Calculated properties

formula  case  functional  remark  quadrupole coupling C_Q of ¹¹⁵In [MHz]
amorphous InGaZnO4 of low density (4.75 g/cm³)  In atom (bonded to 6 O at 2.06 to 2.56 Å), defect-free, quenched sample 1  r²SCAN with semicore states  such values missed their lab check, which had only other elements; a learned potential made the glass  393